Calculated properties

At the DFT-r2SCAN level, VHfO₄ in P2₁ shows a largest atomic spin magnetic moment of 0.849 μB.
According to MS2, PbBaGe₂ in C2/m (remark: doubtful) has a density of states within about 0.4 eV of the Fermi energy of 0.437 states/eV per atom.
According to PBE+D3(BJ), a two-dimensional crystal of ReMoS₄ in Pm (layer count 2) has a cleavage energy Ecl of 0.59 J/m2.
According to PBE+D3(BJ), SeS3 in Cmc21 has a cell volume per atom of 21.1 Å^3/atom.